DFT results

With PBEsol on r2SCAN+rVV10 geometries, we obtain for perovskite SrTiO3 ((111) film at -3% biaxial strain, space group C2/m, pseudocubic axes a ≤ b ≤ c) (remark: not checked against measurements) a ⟨Z*aa⟩ of Sr of 2.52 e, a mean Born effective charge Z*bb of Sr of 2.56 e, a mean Born effective charge Z*cc of Sr of 2.56 e, a ⟨Z*aa⟩ of Ti of 7.23 e, a mean Born effective charge Z*bb of Ti of 7.29 e and a mean Born effective charge Z*cc of Ti of 7.29 e.

Calculations on perovskite-type SrSnO3 (P21/m film in (001) orientation, strained -2% along both in-plane directions, a ≤ b in the pseudocubic basis) with PBEsol on r2SCAN+rVV10 geometries (remark: not checked against measurements) yield a ⟨Z*aa⟩ of Sr of 2.47 e, a mean Born effective charge Z*bb of Sr of 2.50 e, a mean Born effective charge Z*cc of Sr of 2.63 e, a ⟨Z*aa⟩ of Sn of 4.23 e, a mean Born effective charge Z*bb of Sn of 4.21 e and a mean Born effective charge Z*cc of Sn of 4.34 e.

With PBEsol on r2SCAN+rVV10 geometries, we obtain for perovskite SrTiO3 with 4 Y for Sr and 4 Al for Ti in 8 formula units (one quasi-random cell, stress-free, space group P1, pseudocubic axes a ≤ b ≤ c) (remark: not checked against measurements) a ⟨Z*aa⟩ of Sr of 2.55 e, a mean Born effective charge Z*bb of Sr of 2.55 e, a mean Born effective charge Z*cc of Sr of 2.68 e, a ⟨Z*aa⟩ of Y of 3.94 e, a mean Born effective charge Z*bb of Y of 4.05 e and a mean Born effective charge Z*cc of Y of 3.87 e.

With PBEsol on r2SCAN+rVV10 geometries, we obtain for Ruddlesden-Popper Sr3Zr2O7 ((001) film at 0% biaxial strain, space group Cmc21, the ideal Ruddlesden-Popper cell's axes a ≤ b) (remark: not checked against measurements) a ⟨Z*aa⟩ of Sr of 2.41 e, a mean Born effective charge Z*bb of Sr of 2.41 e, a mean Born effective charge Z*cc of Sr of 2.61 e, a ⟨Z*aa⟩ of Zr of 5.85 e, a mean Born effective charge Z*bb of Zr of 5.85 e and a mean Born effective charge Z*cc of Zr of 5.34 e.

With PBEsol on r2SCAN+rVV10 geometries, we obtain for Zr-substituted Ruddlesden-Popper Sr2TiO4 (2 Zr on Ti sites per 4 f.u.) (lowest arrangement found, stress-free, space group P21/c, the ideal Ruddlesden-Popper cell's axes a ≤ b) (remark: not checked against measurements) a ⟨Z*aa⟩ of Sr of 2.36 e, a mean Born effective charge Z*bb of Sr of 2.36 e, a mean Born effective charge Z*cc of Sr of 2.71 e, a ⟨Z*aa⟩ of Zr of 6.37 e, a mean Born effective charge Z*bb of Zr of 6.37 e and a mean Born effective charge Z*cc of Zr of 4.95 e.

With PBEsol on r2SCAN+rVV10 geometries, we obtain for perovskite SrTiO3 with 4 Ba for Sr in 8 formula units (one quasi-random cell, stress-free, space group Cc, pseudocubic axes a ≤ b ≤ c) (remark: not checked against measurements) a ⟨Z*aa⟩ of Sr of 2.58 e, a mean Born effective charge Z*bb of Sr of 2.58 e, a mean Born effective charge Z*cc of Sr of 2.59 e, a ⟨Z*aa⟩ of Ba of 2.76 e, a mean Born effective charge Z*bb of Ba of 2.76 e and a mean Born effective charge Z*cc of Ba of 2.79 e.

Calculations on a (001) superlattice of perovskite SrTiO3 and BaZrO3 (1 and 1 cation planes in turn, stress-free, space group Pc, pseudocubic axes a ≤ b) with PBEsol on r2SCAN+rVV10 geometries (remark: not checked against measurements) yield a ⟨Z*aa⟩ of Sr of 2.54 e, a mean Born effective charge Z*bb of Sr of 2.54 e, a mean Born effective charge Z*cc of Sr of 2.65 e, a ⟨Z*aa⟩ of Ba of 2.74 e, a mean Born effective charge Z*bb of Ba of 2.74 e and a mean Born effective charge Z*cc of Ba of 2.74 e.

With PBEsol on r2SCAN+rVV10 geometries, we obtain for a perovskite cell of 8 SrTiO3 units with co-substitution of 1 Sr by Na and 1 O by F (lowest-energy configuration found, zero stress, space group Cm, pseudocubic axes with a ≤ b ≤ c) (remark: not checked against measurements) a ⟨Z*aa⟩ of Sr of 2.52 e, a mean Born effective charge Z*bb of Sr of 2.52 e, a mean Born effective charge Z*cc of Sr of 2.54 e, a ⟨Z*aa⟩ of Na of 1.16 e, a mean Born effective charge Z*bb of Na of 1.16 e and a mean Born effective charge Z*cc of Na of 1.19 e.